First-principles data

compound, symmetry, case, functional, remark, result
NbMoS₄, -, "two-dimensional structure, -0.75% in-plane uniaxial strain perpendicular to the shortest lattice vector", GGA-PBEsol, -, average DOS within approximately ±0.2 eV of the Fermi level 0.488 states/eV per atom; strain energy 0.681 meV per atom; uniaxial stress (tension positive) -0.860 N/m
Mn₂Cu₃Ni₃, P4mm, at the lattice parameters of Mn₂Pt₃Ni₃, LDA, doubtful, average DOS within approximately ±0.2 eV of the Fermi level 0.354 states/eV per atom; spin polarization around the Fermi energy 23.80 %
ordered Ga₀.₇₅In₀.₂₅N, I4/mmm, -, AM05, doubtful, average DOS within approximately ±0.2 eV of the Fermi level 0.029 states/eV per atom
Ca₃Hf₃Al₂C₂, P-4m2, "ε_[110] = +0.5%, uniaxial", revTPSS, -, average DOS within approximately ±0.2 eV of the Fermi level 0.335 states/eV per atom
Ni₃Cu₃Sn₂, Pmm2, "ε = +3.6% along [001], all other strain components zero", RPBE, -, average DOS within approximately ±0.2 eV of the Fermi level 0.605 states/eV per atom
ZnSnO2, P-6m2, -, rev-vdW-DF2, -, average DOS within approximately ±0.2 eV of the Fermi level 0.155 states/eV per atom
body-centered cubic Au, -, -, GGA-PBE, -, average DOS within approximately ±0.2 eV of the Fermi level 0.283 states/eV per atom; mean carrier speed at the Fermi energy 14.02 10⁵ m/s
Li₂InSb, P4/mmm, -, PBE+D3(BJ), -, average DOS within approximately ±0.2 eV of the Fermi level 0.279 states/eV per atom; mean carrier speed at the Fermi energy 10.49 10⁵ m/s
SnCd₃Se₂Te₂, P4mm, -, rev-vdW-DF2, -, average DOS within approximately ±0.2 eV of the Fermi level 0.250 states/eV per atom
SrCaRu2O6, I-42m, -, r²SCAN, -, average DOS within approximately ±0.2 eV of the Fermi level 0.804 states/eV per atom
L12 NbRu3, Pm-3m, -, r²SCAN, -, average DOS within approximately ±0.2 eV of the Fermi level 1.051 states/eV per atom; mean carrier speed at the Fermi energy 5.157 10⁵ m/s
TiNbMo₂, Imm2, under biaxial strain of -2.25% in the (001) plane, GGA-PBE, -, average DOS within approximately ±0.2 eV of the Fermi level 0.772 states/eV per atom; strain energy 16.06 meV per atom; half-trace of the in-plane stress tensor (compression negative) -7.553 GPa